Simulation summary

Q: What does HSEsol+SOC give for Ta2Ru3 in Fmmm?
A: The computed Eg is 0.00 eV.

Q: What does DFT-PBEsol give for Tl₃Ag₃TeSe₅ in Cm, #8?
A: The computed Eg is 0.00 eV.

Task: estimate the DFT-HSE06 result for SnAgAuBaGe in C2, #5.
Answer: computed Eg 0.00 eV

Q: What does rMS-RPBEl give for the Ta-Pd compound TaPd in P4/mmm, #123?
A: The computed Eg is 0.00 eV.

Task: estimate the rSCAN result for the Ti-Os-Sn compound TiOs₂Sn in Fm-3m, #225 (on the lattice of TiOs2Ge).
Answer: computed Eg 0.00 eV

Q: What does DFT-HSE06 give for Pd4Mo in R-3m?
A: The computed Eg is 0.00 eV.

Task: estimate the DD-PBE0+SOC result for CaLu₂O₄ (calcium lutetium oxide) in Cmcm, #63.
Answer: computed Eg 5.51 eV

Q: What does HISS give for LiAgGa₂S₄ (lithium silver gallium sulfide) in I-42m, #121 (-1.2% biaxial strain in the (001) plane)?
A: The computed Eg is 3.26 eV.

Q: What does DFT-HSE06 give for CsRbCd₂P₂ (cesium rubidium cadmium phosphide) in P4mm, #99 (+0.8% biaxial strain in the (001) plane)?
A: The computed Eg is 1.17 eV.

Task: estimate the DFT-HSE06 result for Sr₂GeO₄ in Fddd, #70.
Answer: computed Eg 5.23 eV

Task: estimate the DFT-HSE06 result for the Al-W compound AlW₄ in I4/m, #87.
Answer: computed Eg 0.00 eV

Q: What does DFT-HSE06 give for NiPd4Al5 in P4/mmm (on the lattice of NiCu4Al5)?
A: The computed Eg is 0.00 eV.